Q: What does r²SCAN+U give for CuMn2CrO6 (P1) (at 600 K)?
A: The median free path (heat carriers) is 21 nm, the median speed (heat carriers) is 3.8 km/s and the median lifetime (heat carriers) is 4.7 ps.

Q: What does r2SCAN give for B$_{8}$O (Pm, No. 6) (T/K = 600)?
A: The median free path (heat carriers) is 110 nm, the median speed (heat carriers) is 7.9 km/s and the median lifetime (heat carriers) is 11 ps.

Q: What does r2SCAN give for Ca$_{2}$BiO$_{2}$(AsO$_{4}$) (Cmc2$_{1}$, No. 36) (T/K = 600)?
A: The median free path (heat carriers) is 6.9 nm, the median speed (heat carriers) is 2.3 km/s and the median lifetime (heat carriers) is 3.1 ps.

Task: estimate the r²SCAN+rVV10 result for Ba$_{4}$TeSe$_{3}$ (Pmmm, No. 47) (T/K = 300).
Answer: median free path (heat carriers) 30 nm, median speed (heat carriers) 1.7 km/s and median lifetime (heat carriers) 16 ps

Q: What does r²SCAN+rVV10 give for matlockite-type bismuthyl chloride (T/K = 600)?
A: The median free path (heat carriers) is 5.8 nm, the median speed (heat carriers) is 1.9 km/s and the median lifetime (heat carriers) is 3.1 ps.

Task: estimate the r2SCAN result for Ca$_{5}$Ge$_{3}$O$_{11}$ (P$\bar{1}$, No. 2) (T/K = 600).
Answer: median free path (heat carriers) 4.6 nm, median speed (heat carriers) 3.0 km/s and median lifetime (heat carriers) 1.5 ps

Q: What does r²SCAN+rVV10 give for NbSe$_{2}$Br$_{2}$ (C2/m, No. 12) (T/K = 600)?
A: The median free path (heat carriers) is 23 nm, the median speed (heat carriers) is 2.2 km/s and the median lifetime (heat carriers) is 8.7 ps.

Q: What does r2SCAN give for quartz-type boron arsenate (P3$_{1}$21, No. 152) (T/K = 300)?
A: The median free path (heat carriers) is 89 nm, the median speed (heat carriers) is 3.8 km/s and the median lifetime (heat carriers) is 16 ps.

Task: estimate the r2SCAN result for YNiSi (Pnma, No. 62) (T/K = 600).
Answer: median free path (heat carriers) 17 nm, median speed (heat carriers) 3.3 km/s and median lifetime (heat carriers) 4.1 ps

Task: estimate the r²SCAN+rVV10 result for K$_{2}$NiVS$_{4}$ (Fddd, No. 70) (T/K = 300).
Answer: median free path (heat carriers) 6.4 nm, median speed (heat carriers) 2.0 km/s and median lifetime (heat carriers) 2.8 ps

Q: What does r2SCAN give for α-plumbic oxide (T/K = 300)?
A: The median free path (heat carriers) is 42 nm, the median speed (heat carriers) is 2.1 km/s and the median lifetime (heat carriers) is 18 ps.

Task: estimate the r²SCAN+U result for γ-manganese(III) oxide hydroxide (P2$_{1}$/c, No. 14) (T/K = 600).
Answer: median free path (heat carriers) 17 nm, median speed (heat carriers) 3.9 km/s and median lifetime (heat carriers) 3.9 ps

Q: What does r2SCAN give for NbFeRuAl (F$\bar{4}$3m, No. 216) (T/K = 300)?
A: The median free path (heat carriers) is 79 nm, the median speed (heat carriers) is 3.6 km/s and the median lifetime (heat carriers) is 18 ps.

Q: What does r2SCAN give for BiGeF$_{7}$ (P2$_{1}$, No. 4) (T/K = 300)?
A: The median free path (heat carriers) is 7.5 nm, the median speed (heat carriers) is 2.1 km/s and the median lifetime (heat carriers) is 3.5 ps.

Task: estimate the r2SCAN result for MAX-phase Ti$_{2}$GaC (T/K = 600).
Answer: median free path (heat carriers) 19 nm, median speed (heat carriers) 4.0 km/s and median lifetime (heat carriers) 4.4 ps

Q: What does r2SCAN give for Ti2Ni2GaBi (I-42d) (at 600 K)?
A: The median free path (heat carriers) is 42 nm, the median speed (heat carriers) is 2.8 km/s and the median lifetime (heat carriers) is 12 ps.

Task: estimate the r²SCAN+U result for Sr3Cr2Ge3O12 (Ia-3d) (at 300 K).
Answer: median free path (heat carriers) 97 nm, median speed (heat carriers) 3.5 km/s and median lifetime (heat carriers) 25 ps

Q: What does r2SCAN give for LuZnPO (R-3m) (at 600 K)?
A: The median free path (heat carriers) is 20 nm, the median speed (heat carriers) is 2.4 km/s and the median lifetime (heat carriers) is 8.2 ps.

Q: What does r2SCAN give for zinc-blende beryllium monosulfide (F$\bar{4}$3m, No. 216) (T/K = 600)?
A: The median free path (heat carriers) is 56 nm, the median speed (heat carriers) is 4.9 km/s and the median lifetime (heat carriers) is 10 ps.

Task: estimate the r²SCAN+rVV10 result for AlPSe$_{3}$S (P1, No. 1) (T/K = 300).
Answer: median free path (heat carriers) 43 nm, median speed (heat carriers) 2.1 km/s and median lifetime (heat carriers) 19 ps

Task: estimate the r2SCAN result for Sc$_{5}$Ge$_{4}$ (Pnma, No. 62) (T/K = 600).
Answer: median free path (heat carriers) 9.7 nm, median speed (heat carriers) 2.8 km/s and median lifetime (heat carriers) 3.1 ps

Q: What does r²SCAN+rVV10 give for Be2(BO3)(OH)·H2O (P1) (at 300 K)?
A: The median free path (heat carriers) is 15 nm, the median speed (heat carriers) is 4.4 km/s and the median lifetime (heat carriers) is 3.3 ps.

Q: What does r²SCAN+rVV10 give for Bi$_{3}$ScS$_{6}$ (R$\bar{3}$, No. 148) (T/K = 300)?
A: The median free path (heat carriers) is 41 nm, the median speed (heat carriers) is 1.7 km/s and the median lifetime (heat carriers) is 17 ps.

Task: estimate the r²SCAN+U result for MnSb$_{2}$O$_{4}$ (P4$_{2}$/mbc, No. 135) (T/K = 600).
Answer: median free path (heat carriers) 6.4 nm, median speed (heat carriers) 1.9 km/s and median lifetime (heat carriers) 3.4 ps

Q: What does r²SCAN+U give for orthorhombic gadolinium orthochromite (T/K = 600)?
A: The median free path (heat carriers) is 43 nm, the median speed (heat carriers) is 3.1 km/s and the median lifetime (heat carriers) is 11 ps.

Q: What does r2SCAN give for D1a WNi$_{4}$ (T/K = 300)?
A: The median free path (heat carriers) is 17 nm, the median speed (heat carriers) is 2.7 km/s and the median lifetime (heat carriers) is 6.9 ps.

Q: What does r2SCAN give for Ca3RuO6 (R-3) (at 300 K)?
A: The median free path (heat carriers) is 49 nm, the median speed (heat carriers) is 3.2 km/s and the median lifetime (heat carriers) is 13 ps.

Q: What does r2SCAN give for Na$_{4}$Al$_{3}$Ge$_{3}$O$_{12}$Br sodalite (T/K = 600)?
A: The median free path (heat carriers) is 43 nm, the median speed (heat carriers) is 2.5 km/s and the median lifetime (heat carriers) is 16 ps.

Q: What does r²SCAN+U give for CdMn2O4 (I41/amd) (at 300 K)?
A: The median free path (heat carriers) is 31 nm, the median speed (heat carriers) is 2.8 km/s and the median lifetime (heat carriers) is 12 ps.

Q: What does r2SCAN give for BaGa$_{2}$SiS$_{6}$ (P1, No. 1) (T/K = 300)?
A: The median free path (heat carriers) is 20 nm, the median speed (heat carriers) is 2.1 km/s and the median lifetime (heat carriers) is 8.2 ps.

Q: What does r²SCAN+rVV10 give for Ba$_{3}$CaS$_{4}$ (Cmmm, No. 65) (T/K = 300)?
A: The median free path (heat carriers) is 74 nm, the median speed (heat carriers) is 2.2 km/s and the median lifetime (heat carriers) is 25 ps.

Q: What does r2SCAN give for ZnPdScO$_{4}$ (C2/c, No. 15) (T/K = 300)?
A: The median free path (heat carriers) is 150 nm, the median speed (heat carriers) is 3.1 km/s and the median lifetime (heat carriers) is 38 ps.